DFT results

HSE predicts that a substitutional As impurity at the O site in monoclinic zirconium dioxide (space group P21/c, monoclinic) (O sublattice position coordinated by 3 Zr atoms, mean separation 2.09 Å, total spin magnetization 1 μB (charge state +2), 0 μB (charge state +1)) (remark: it has rearranged away from the named sites; one charge is never the lowest (negative U); other motions may carry the capture; the host also self-traps holes; such barriers missed their lab check, and real ones can be far lower) has a non-radiative hole-capture barrier by Marcus theory, starting from charge state +1 of 0.81 eV.

r²SCAN predicts that heavily manganese-doped β-Ga2O3 (C2/m) with dopants occupying 4.17% of the gallium sites (1.6×10²¹ atoms/cm³) (neutral dopant in a periodic supercell, site coordinated by 6 O, undoped r2SCAN lattice parameters, C_s site symmetry, without SOC) (remark: not checked against measurements; another form is close in energy, and other methods may prefer it) has a second-lowest minority-spin Mn d conduction-band level, mean energy above the VBM of 5.66 eV, a lower band edge of the second-lowest Mn d minority-spin level in the CB above the VB edge of 5.38 eV, an upper edge of the second-lowest minority-spin Mn d level in the conduction band relative to the VBM of 6.04 eV, an occupation of the second-lowest minority-spin Mn d level in the CB of 0.0 % and a Mn site share of the second-lowest spin-minority Mn d resonance in the conduction band of 58 %.

HSE predicts that a substitutional O impurity at the As site neighboring an As vacancy in cubic gallium arsenide (total spin moment of 1 μB in the +1 charge state and 0 μB in the 0 charge state, with a metastable structure in the +1 charge state) (remark: one charge is never the lowest (negative U); such values missed their lab check) has a reorganisation energy λ for q = 0, starting at the q = +1 equilibrium geometry of 0.37 eV.

r2SCAN ΔSCF gives an In atom (with a share of the trapped electrons; neighbours O at 2.18, 2.21 and 2.24 Å; nearest metal Ga at 2.66 Å; 1.88 Å from the defect) at an O vacancy holding one H (charge -1; as H on metal; the missing O was bonded to 1 In, 1 Ga and 1 Zn; nearest metals Ga at 1.6 Å, In at 1.9 Å, Zn at 1.9 Å, Ga at 3.2 Å and In at 3.5 Å) in InGaZnO4 (amorphous, quench rate = 3 K/ps) (remark: not checked against measurements; a learned potential made the glass; metals trap two of the electrons, and in HSE06 such forms are almost never as stable as charge +1; includes a lasting rearrangement of the glass; without the cell's charged background, about 0.2 eV higher per unit of positive charge) an In 3d XPS binding energy shift vs. the mean over In atoms in the defect-free film of -0.23 eV.

r2SCAN+rVV10 gives the removal of one surface atom as Nb(g) on initially clean Nb(110) after adsorption of 3.3 F atoms per nm² (0.92 nm² supercell) (remark: not checked against measurements; an upper bound) a lowest removal energy found among the sites, with any ligands supplied by the surface of 8.08 eV.

r²SCAN gives an O atom (bonded to 4 Zn; 2.50 Å from the defect) at interstitial H (charge +1; as a hydroxyl; nearest metals Zn at 2.2 Å, Zn at 2.4 Å, Zn at 2.4 Å, Zn at 2.7 Å and In at 2.7 Å) in amorphous oxide of In and Zn in the atomic ratio 1:5 (remark: such values missed their lab check; a learned potential made the glass; includes a lasting rearrangement of the glass) a ¹⁷O quadrupole coupling C_Q (eQV_zz/h) of 2.59 MHz and a quadrupole asymmetry parameter η of 0.73.

rev-vdW-DF2 predicts that the loss of one H atom from adsorbed CCOH to the Al/Ru-terminated RuAl(110) surface, leaving CCO* and H* (remark: this method missed its lab check) has a transition-state energy relative to the adsorbed reactant of 0.87 eV.

r²SCAN predicts that an In atom (bonded to 5 O and 1 H; to 5 O without the defect; 2.07 Å from the defect) at interstitial H (charge -1; as H on metal; nearest metals Ga at 1.6 Å, In at 2.1 Å, Ga at 2.8 Å, Ga at 2.8 Å and Ga at 2.8 Å) in amorphous oxide of In and Ga in the atomic ratio 1:2 (remark: such values missed their lab check, which had only other elements; a learned potential made the glass; usually not the lowest form at this charge) has a ¹¹⁵In C_Q of 127 MHz and a quadrupole asymmetry parameter η of 0.53.

RPBE//r2SCAN+rVV10 gives the reaction O-H* + Ti(OEt)4 → O-Ti(OEt)3* + EtOH (first ligand exchange) on hydroxylated α-Al2O3(0001), with 15.3 bridging OH per nm² (1.37 nm² cell) (remark: not checked against measurements) a pre-reaction adsorption energy (negative = energetically favorable) of 0.48 eV, a reaction energy from separated reactants to separated products of 0.45 eV, an overall reaction energy at the most favourable site found (isolated reactants → isolated products) of 0.39 eV, an energy change on going from infinitely separated reactants to surface-bound products, before any desorb of 0.69 eV and a volatile by-product desorption energy of -0.24 eV.

PBEsol (partly with r2SCAN force constants) + T-matrix and Boltzmann transport predicts that the Co interstitial in 4H-silicon carbide (space group P63mc, hexagonal) (4H, q = +1, S = 2/2, phonon–free-carrier scattering neglected, n_d = 1×10²⁰ cm⁻³) (remark: the same calculation in r2SCAN missed its lab check on dopants that give free carriers; the defect's scattering is probably a little low; leaves out scattering by the defect's spin or reorientation) has a mean phonon-defect scattering rate at 2 THz (force-constant perturbation only) of 0.031 ns⁻¹, a mean phonon-defect scattering rate at 3 THz (force-constant perturbation only) of 0.17 ns⁻¹, a mean phonon-defect scattering rate at 4 THz (force-constant perturbation only) of 0.59 ns⁻¹, a mean phonon-defect scattering rate at 6 THz (force-constant perturbation only) of 5.7 ns⁻¹, a mean phonon-defect scattering rate at 8 THz (force-constant perturbation only) of 57 ns⁻¹ and a mean phonon-defect scattering rate at 12 THz (force-constant perturbation only) of 78 ns⁻¹.

B3LYP-D4/C-PCM predicts that the aqueous cleavage of the Si-N bond of SiF3-NHSiH3 (a cluster model of silicon nitride) by HF2⁻ (6 further explicit waters, etchant at 1 mol/L, associative path) (remark: this method missed its lab check; rough, as its top isn't a saddle; ωB97M-V's Si-N barriers are far below those from measured etch rates) has a ΔG at 25 °C from the lower to the upper of the two points defining the ωB97M-V barrier of 24.9 kJ mol⁻¹.

HSE06//r2SCAN+rVV10 predicts that the initially bare β-Si3N4(10-10) surface at an adsorbed H coverage of 3.0 nm⁻² (1.32 nm² supercell) (remark: a rebuilt layer, which a real surface needn't reach) has an E_v of the slab's upper half relative to E_vac of -5.64 eV and a local LUMO energy in the slab's upper half (vacuum level as zero) of -2.40 eV.